First-principles data

With r²SCAN, we obtain for orthorhombic SrPd2Ge (Pnma, No. 62) a mean imaginary part of the interband dielectric function from 800 to 2500 nm of 24.
Calculations on tetragonal Sc5Ru4Zn (P4/mmm, No. 123) with r²SCAN yield a mean imaginary part of the interband dielectric function from 800 to 2500 nm of 13.
Calculations on tetragonal YAu2Si2 (P4/nmm, No. 129) with r²SCAN yield a mean imaginary part of the interband dielectric function from 800 to 2500 nm of 23.
Calculations on hexagonal ScZr2Al6 (P6/mmm, No. 191) with r²SCAN yield a mean imaginary part of the interband dielectric function from 800 to 2500 nm of 23.
Calculations on orthorhombic Y2CoCuGe4 (Amm2, No. 38) with r²SCAN yield a mean imaginary part of the interband dielectric function from 800 to 2500 nm of 34.
Calculations on trigonal Y9In3C2 (P-3m1, No. 164) with r²SCAN yield a mean imaginary part of the interband dielectric function from 800 to 2500 nm of 19.
With r²SCAN, we obtain for HfOsGe (P-62m) a mean imaginary part of the interband dielectric function from 800 to 2500 nm of 23.
With r²SCAN, we obtain for La3RhPdPtSn3 (P-6) a mean imaginary part of the interband dielectric function from 800 to 2500 nm of 20.
With r²SCAN, we obtain for rhombohedral La3Rh2 (R-3c, No. 167) a mean imaginary part of the interband dielectric function from 800 to 2500 nm of 30.
With r²SCAN, we obtain for orthorhombic VMo15 (Cmmm, No. 65) a mean imaginary part of the interband dielectric function from 800 to 2500 nm of 23.
Calculations on orthorhombic CaPt2Au10 (Fmmm, No. 69) with r²SCAN yield a mean imaginary part of the interband dielectric function from 800 to 2500 nm of 33.
Calculations on orthorhombic HfNiPd (Amm2, No. 38) with r²SCAN yield a mean imaginary part of the interband dielectric function from 800 to 2500 nm of 26.